Calculated properties

Within DFT (LDA), Nb2VS6 (P-31m, No. 162) (remark: doubtful: it includes the strain energy of another functional's geometry) is found to have a mixing energy relative to VS2 and NbS2 in the P-3m1 structure of 27.97 meV atom⁻¹.